| Formula | Space group | Method | Magnetic moment per atom [μB per atom] |
|---|---|---|---|
| rhombohedral Tl2Mg(CO3)2 | R-3 | r2SCAN+rVV10 | 0.00 |